First-principles data

compound  space group  case  functional  result
Ag2PbAl2Sn3S8  P21  In on Sn's site  r2SCAN+rVV10, against HSE06's band edges  EC − ED 1.44 eV; energy of the defect's acceptor level (E_VBM = 0) 1.04 eV; depth of the defect's deepest level from the nearer band edge 1.04 eV
SiI2  P63/m  interstitial H  r2SCAN+rVV10, against HSE06's band edges  EC − ED 1.26 eV; energy of the defect's acceptor level (E_VBM = 0) 1.21 eV; depth of the defect's deepest level from the nearer band edge 0.65 eV
Sr2MgTeO6  I4/m  O vacancy  r2SCAN, against HSE06's band edges  EC − ED 2.26 eV; depth of the defect's deepest level from the nearer band edge 2.26 eV
CaO5Ti2  Pbam, No. 55  Al_Ti  r2SCAN, against HSE06's band edges  EC − ED 2.99 eV; depth of the defect's deepest level from the nearer band edge 1.30 eV; energy of the defect's acceptor level (E_VBM = 0) 1.30 eV
CuO12RbU2V2  P2_1/c, No. 14  N_O  r2SCAN, against HSE06's band edges  EC − ED 1.99 eV; dopant acceptor ionization energy EA − EV 0.92 eV; depth of the defect's deepest level from the nearer band edge 0.92 eV
As2CaMgZn  P3m1, No. 156  H_i  r2SCAN, against HSE06's band edges  EC − ED 0.82 eV; energy of the defect's acceptor level (E_VBM = 0) 0.73 eV; depth of the defect's deepest level from the nearer band edge 0.73 eV; formation energy of H_i⁺ at the VBM 1.17 eV
As8SbSi2Te6Y  P3, No. 143  H_i  r2SCAN+rVV10, against HSE06's band edges  EC − ED 0.91 eV; energy of the defect's acceptor level (E_VBM = 0) 0.58 eV; depth of the defect's deepest level from the nearer band edge 0.58 eV; formation energy of H_i⁺ at the VBM 0.93 eV
BiMgO6SiY  Pc, No. 7  Na_i  r2SCAN, against HSE06's band edges  EC − ED 1.07 eV; depth of the defect's deepest level from the nearer band edge 1.07 eV
Cu2Se4SiZn  Pna2_1, No. 33  H_i  r2SCAN, against HSE06's band edges  EC − ED 1.16 eV; energy of the defect's acceptor level (E_VBM = 0) 0.83 eV; depth of the defect's deepest level from the nearer band edge 0.83 eV; formation energy of H_i⁺ at the VBM 1.10 eV
KYSiS4  P21  P on S's site  r2SCAN+rVV10, against HSE06's band edges  EC − ED 2.05 eV; dopant acceptor ionization energy EA − EV 1.77 eV; depth of the defect's deepest level from the nearer band edge 1.77 eV
BeTe2Zn  I-42d, No. 122  H_i  r2SCAN+rVV10, against HSE06's band edges  EC − ED 1.86 eV; energy of the defect's acceptor level (E_VBM = 0) 0.92 eV; depth of the defect's deepest level from the nearer band edge 0.92 eV; formation energy of H_i⁺ at the VBM 1.36 eV
ordered Ga0.75Al1.25O3  R3, No. 146  Li_i  r2SCAN, against HSE06's band edges  EC − ED 0.27 eV; depth of the defect's deepest level from the nearer band edge 0.27 eV
BPSi2  I-42d, No. 122  H_i  r2SCAN, against HSE06's band edges  EC − ED 0.17 eV; energy of the defect's acceptor level (E_VBM = 0) 0.78 eV; depth of the defect's deepest level from the nearer band edge 0.17 eV; formation energy of H_i⁺ at the VBM 1.29 eV
LiBaAlTe3  Cmcm  interstitial H  r2SCAN, against HSE06's band edges  EC − ED 0.77 eV; energy of the defect's acceptor level (E_VBM = 0) 0.90 eV; depth of the defect's deepest level from the nearer band edge 0.77 eV
FIPbSeSr  P4/nmm, No. 129  H_i  r2SCAN, against HSE06's band edges  EC − ED 0.79 eV; energy of the defect's acceptor level (E_VBM = 0) 0.81 eV; depth of the defect's deepest level from the nearer band edge 0.79 eV; formation energy of H_i⁺ at the VBM 1.04 eV
B3O6Y  Ibam, No. 72  H_i  r2SCAN, against HSE06's band edges  EC − ED 3.38 eV; energy of the defect's acceptor level (E_VBM = 0) 3.55 eV; depth of the defect's deepest level from the nearer band edge 3.38 eV; formation energy of H_i⁺ at the VBM relative to H2 gas -1.53 eV